Computed values

When intact adsorbed SiH(NMe2)3 on bare TiO2 anatase (101) surface (adsorbate coverage of 0.86 per nm²) is calculated with r²SCAN on r²SCAN+rVV10 geometries (remark: at best metastable, as a reacted form is lower), the ΔE_vac relative to the adsorbate-free surface is -1.26 eV. We ran RPBE on r²SCAN geometries on substitutional vanadium on the Hf site in HfN (No. 225) (remark: not checked against measurements) and found that its solution energy of V relative to bulk V and bulk Hf is 1.38 eV. We ran r²SCAN on Fe (Im-3m) (in shear on (123) along [11-1], other stresses relaxed) (remark: functionals differ widely for this metal) and found that its shear force per unit deformed area at 1.4% shear strain is 0.69 GPa, its shear force per unit deformed area at 3.5% shear strain is 1.61 GPa, its shear force per unit deformed area at 7% shear strain is 2.52 GPa, its shear force per unit deformed area at 10.5% shear strain is 4.59 GPa, its shear force per unit deformed area at 14% shear strain is 6.52 GPa and its shear force per unit deformed area at 17.5% shear strain is 7.60 GPa. We ran r²SCAN+rVV10 on Ga/La co-doped rocksalt AlN with 12.5% Ga and 12.5% La on the cation sites (cell and ions relaxed to zero stress, single Al36Ga6La6N48 SQS cell) (remark: not checked against measurements) and found that its a lattice parameter is 4.346 Å. When random substitution of ruthenium by tantalum in Ru (No. 194) (N_defects/N_sites = 3.1/100) is calculated with GGA-PBEsol, the typical Ta–Ta nearest-neighbor distance is 3.72 Å, the typical nearest-neighbor distance from Ta to Ru is 2.65 Å and the typical Ru–Ru nearest-neighbor distance is 2.62 Å. We ran r²SCAN on r²SCAN+rVV10 geometries on an O atom (in C8H19N2OW; bonded to H and W; accepting an H bond from O) of the adsorbed product of the step O-W(NtBu)2(NMe2)* + H2O → O-W(NtBu)2(OH)* + HNMe2 (earlier: W(NtBu)2(NMe2)2 binds at O-H and loses NMe2 as HNMe2) on amorphous InGaZnO4 with 6.9 OH per nm² (coverage 0.86 per nm²) (remark: one small patch, and a learned potential made the glass; the surface is metastable, as it has a lower form; the product may have lower forms) and found that its net Bader charge of the oxygen atom in the ground state is -1.20 e, its atoms-in-molecules (AIM) charge on O with the core vacancy present and its charge counted is -0.96 e and its increase in the adsorbate's Bader electron population with the core hole (an overestimate of the charge transfer) is 0.20. We ran LC-ωPBE-D3(BJ)/SMD//B3LYP-D4 on Si–N bond scission by N(CH3)4⁺/OH⁻ in water for the Si(NH2)F2-NHSiH3 cluster model of silicon nitride (associative reaction path, 1 M etchant as a preformed complex, 3 added explicit waters) (remark: this method missed its lab check) and found that its Gibbs free energy of association of the separated reactants into the reactant complex at 25 °C is 30.7 kJ mol⁻¹, its G(first intermediate, adduct) − G(separated reactants) at 25 °C is -45.9 kJ mol⁻¹, its free energy of the hydrogen-transfer transition state TS2 with respect to the isolated reactants at 25 °C is 8.5 kJ mol⁻¹, its second-intermediate free energy referenced to the free reactants (adduct, 25 °C) is 5.5 kJ mol⁻¹ and its Gibbs free energy change from the separated reactants to the product complex at 25 °C is -65.2 kJ mol⁻¹. We ran ωB97X-D3(BJ) on the transition state for the gas-phase ligand-exchange reaction B(CH2CH3)2(CH3) + Zn(C2H5)2 → B(CH2CH3)3 + Zn(C2H5)(CH3) (step 1 of the 2-step path with 2S+1 = 1) and found that its zinc–carbon distance for the bond that the reaction forms is 2.54 Å and its MBO of the Zn–C bond that forms in the reaction is 0.10. When substitutional Mg on the Al site next to a vacancy on the N sublattice in AlN (charge -1, spin 1/2, about Cs symmetry, nucleus: Al with 3 N at 1.90 to 1.94 Å, 3.12 Å from the atom with the most spin, mean of 2 alike) is calculated with HSE, the ²⁷Al quadrupolar coupling constant is 5.42 MHz, the asymmetry parameter η is 0.45, the integrated spin magnetization in the atom's Voronoi volume is 0.134 electrons, the spin-up minus spin-down s occupation in the atom's PAW sphere is 0.009 electrons, the net p-electron spin within the atom's projector augmented-wave sphere is 0.021 electrons and the d contribution to the site's PAW-sphere spin magnetisation is 0.011 electrons. We ran HSE06-D3(BJ)//r²SCAN+rVV10 on a neutral As atom on Sb's site in clean (110)-oriented InSb surface (1.80 nm² surface cell) (remark: r2SCAN+rVV10 missed its lab check) and found that its E_seg (layer 6 → top layer), negative if favorable is 0.06 eV, its ΔE_seg from layer 6 to layer 2, negative when the atom prefers layer 2 is -0.04 eV, its segregation energy, 6th atomic layer → 3rd atomic layer (negative = favourable) is 0.04 eV and its ΔE(6→4), negative when favorable is 0.00 eV. When an O atom (bonded to 1 Ga and 2 Zn; to 1 Ga and 3 Zn without the defect; 1.85 Å from the defect) at an O vacancy (charge +2; the missing O was bonded to 2 Ga and 2 Zn; nearest metals Zn at 2.1 Å, Ga at 2.5 Å, Ga at 2.6 Å, Ga at 2.6 Å and Zn at 2.7 Å) in amorphous Ga-Zn oxide (Ga:Zn = 1:2) is calculated with HSE06 on r²SCAN geometries (remark: such values missed their lab check; a learned potential made the glass), the ¹⁷O quadrupolar coupling constant C_Q is 5.15 MHz. We ran transition-state theory with Eckart tunneling on ωB97M-V//ωB97X-D3(BJ) on the homogeneous gas-phase protolytic reaction between W(OH)Cl5 and H2O producing W(OH)2Cl4 and HCl (remark: this method missed its lab check on rates) and found that its log10 k at 100 °C (high-pressure limit, k in cm³ molecule⁻¹ s⁻¹) is -23.0, its log10 k at 200 °C (high-pressure limit, k in cm³ molecule⁻¹ s⁻¹) is -21.2, its log10 k at 300 °C (high-pressure limit, k in cm³ molecule⁻¹ s⁻¹) is -19.9 and its log10 k at 400 °C (high-pressure limit, k in cm³ molecule⁻¹ s⁻¹) is -19.0.